DFT results

PBEsol gives the Na3As-type sodium antimonide(0001) surface (4.8 Å thick film) (remark: doubtful: it includes the strain energy of another functional's geometry) a surface energy of 0.30 J/m2.
PBEsol gives the (111) facet of molybdenum (Mo) in Im-3m (5.4 Å thick film) a surface energy of 3.42 J/m2. In the lab, Mo (Im-3m) shows a mean surface energy of 1.96 J/m² (solid-vapor, at the melting point).